compound & symmetry & case & method & remark & result \\
\hline
silver manganese selenide (AgMnSe$_2$) & P-3m1 & - & PBEsol+DMFT & - & computed energy gap 0.00 eV \\
intermetallic ScAgGa & - & (100) film, thickness ≈ 9 Å, indexed as {11-20} in the underlying hexagonal cell & BEEF-vdW & - & work function Φ 4.45 eV \\
ScBiSb$_2$Se$_6$ & Cm & - & DFT (LDA) & doubtful: it includes the strain energy of another functional's geometry & E$_{form}$ -0.61 eV/atom \\
In$_4$NAs$_3$ & P-4m2 & - & HISS & - & computed HOMO-LUMO energy gap ΔE$_{HL}$ 0.134 eV \\